Simulation summary

Task: estimate the WC result for Bi2Ag2RbNa2K (Pm) (remark: doubtful: it includes the strain energy of another functional's geometry).
Answer: energy of mixing from K3RbAg2Bi2 and Na3RbAg2Bi2 in the Pm structure 14.32 meV/atom